Computed values

Nb3GeC2 (P63/mmc) was studied in DFT (r2SCAN), where its formation energy equals -0.59 eV/atom.
Within DFT (r2SCAN), GeVO4 (Cmmm) is found to have a formation energy of -2.21 eV/atom.
Li2C5O5·2H2O (C2/c) was studied in r²SCAN+rVV10, where its formation energy equals -1.10 eV/atom.
ordered Mg5.75Zn0.25SbAsN2 (P4/mmm) was studied in DFT (r2SCAN), where its formation energy equals -0.79 eV/atom.